Crystal & Space group & Case & lab value & Method & Remark & Result \\
\hline
NiAl$_5$ & P2/m & - & - & r²SCAN & - & minimum interatomic distance 2.584 Å \\
MoSSe & P$\bar{6}$m2 & neutral antisite sulfur on the molybdenum sublattice ($\mathrm{S_{Mo}}$) (next to 6 Se), 24-atom cell & - & r²SCAN & doubtful: the moment doesn't fit the electron count, so bands are partly filled on this k-mesh & computed energy gap between occupied and unoccupied states 0.000 eV \\
CoNi$_2$Si$_6$ & P$\bar{3}$m1 & (10$\bar{1}$0) facet, 13.2 Å film & - & GGA-PBE & doubtful & DOS near E$_F$ (about ±0.2 eV) 0.289 states/eV per atom \\
beta-Ga2Se3 & Cc & (010) surface, 17.5 Å film & bulk Ga2Se3 (β, Cc): band gap 1.98 eV (300 K, indirect, optical absorption) & GGA-PBE & - & computed band gap 1.4 eV \\